DFT results

The complex formed by a substitutional P atom and a substitutional Ga atom in diamond-cubic germanium was studied in DFT-HSE06, where its pairing energy (p-type limit, EF = Ev, > 0 is attractive) equals 0.57 eV, its pairing energy (EF = Ev + Eg/2, > 0 is attractive) equals 0.57 eV, its pairing energy (n-type limit, EF = Ec, > 0 is attractive) equals 0.57 eV and its pairing energy (neutral pair from neutral constituents, > 0 is attractive) equals 1.31 eV. Within DFT-r2SCAN, a random solid solution of CaSn0.25Rh0.75O3 (Pnma) is found to have an average magnitude of the local Rh spin moment (atomic spheres) of 0.50 Bohr magnetons and an average magnitude of the local O spin moment (atomic spheres) of 0.09 Bohr magnetons. Within DFT-r2SCAN, ordered Hf0.5Ti0.5N (R-3m) is found to have a volume of 10.6 Å³ per atom. Within DFT-r2SCAN, the (1 0 3) surface of Th2N2Te (I4/mmm) (N termination above Th2Te, from the bulk band edges) is found to have a conduction band minimum below the vacuum level of 2.31 eV. The (1 0 3) surface of ScMn2Ga5 (I4/mmm) (a half layer of Ga termination above a half layer of Sc, a half layer of Ga and Mn) was studied in DFT-r2SCAN, where its workfunction equals 4.20 eV. Within DFT-r2SCAN, the (107) surface of La3Ni4Ge4 (Immm) (ending in Ni over Ni and 2 Ge) is found to have an outward relaxation of surface Ni atoms relative to the slab center of -0.44 Å. Within DFT-r2SCAN, Pt5InP (P4/mmm) is found to have a volume of 15.8 Å³ per atom. Within DFT-r2SCAN, the (0001) surface of AgAsSeO6 (P312) (a half layer of Ag termination above 3 O, from the bulk band edges) is found to have a conduction band minimum below the vacuum level of 4.34 eV.